We ran r2SCAN+rVV10 on ZnGaAlSe4 in I-4 and found that its net magnetization is 0.00 μ_B/atom.

We ran DFT (r2SCAN) on Nb2Bi2N in P-3m1 and found that its net magnetization is 0.00 μ_B/atom.

When Cu2Te5I2 in P-3m1, no. 164 is calculated with r2SCAN+rVV10, the net magnetization is 0.00 μ_B/atom.

When the lithium copper germanide Li2Cu3Ge in R-3m, no. 166 is calculated with DFT (r2SCAN), the net magnetization is 0.00 μ_B/atom.

We ran DFT (r2SCAN) on ordered Cs0.5K0.5SiH3 in R-3m, no. 166 and found that its net magnetization is 0.00 μ_B/atom.

When pyrochlore cadmium pyrotantalate is calculated with DFT (r2SCAN), the net magnetization is 0.00 μ_B/atom.

We ran r2SCAN+rVV10 on the lanthanum lutetium silicide LaLuSi in I4/mmm, no. 139 and found that its net magnetization is 0.31 μ_B/atom.

We ran DFT (r2SCAN) on intermetallic SrYPd2 in Pmmn, no. 59 and found that its net magnetization is 0.00 μ_B/atom.

We ran r2SCAN+rVV10 on the lead mercury fluoride PbHgF6 in R-3, no. 148 and found that its net magnetization is 0.00 μ_B/atom.

When BaPb(BO3)2 in R-3 is calculated with r2SCAN+rVV10, the net magnetization is 0.00 μ_B/atom.

We ran DFT (r2SCAN) on orthorhombic dibarium silicate and found that its net magnetization is 0.00 μ_B/atom.

When sodium hafnate in C2/m, no. 12 is calculated with DFT (r2SCAN), the net magnetization is 0.00 μ_B/atom.

When the lead aluminum sulfide PbAl2S4 in Cccm, no. 66 is calculated with DFT (r2SCAN), the net magnetization is 0.00 μ_B/atom.

We ran DFT (PBE) on intermetallic CsPt in P6_3/mmc, no. 194 and found that its net magnetization is 0.00 μ_B/atom.

When TlTiSbO6 in P312, no. 149 is calculated with DFT (r2SCAN), the net magnetization is 0.00 μ_B/atom.

When mercury indium selenide in I-4, no. 82 is calculated with HSE06+D3, the net magnetization is 0.00 μ_B/atom.